DFT results

Compound  Space group  Theory  Result
RbPbSb  P63mc  r2SCAN+rVV10  average QTAIM charge of Rb 0.73 e; average QTAIM charge of Pb -0.01 e; average QTAIM charge of Sb -0.72 e
AlGa₅Ti₄  P4/m  DFT (r2SCAN)  formation energy -0.5 eV per atom
ClF₄Fr  C2/c  r2SCAN + SOC  r2SCAN band gap with spin-orbit coupling 4.21 eV
InNaO₃Rb₂  Cmme  DFT (r2SCAN)  energy above the hull (EAH) 26 meV/atom; cohesive energy per atom 3.48 eV per atom; mass density 4.37 g/cm³